Simulation summary

Q: What does r2SCAN give for Ti3SiN2 in P63/mmc, no. 194?
A: The volume is 11 Å³/atom.

Task: estimate the r2SCAN result for Ba3Bi2O6 in I4/mmm, no. 139.
Answer: volume 19 Å³/atom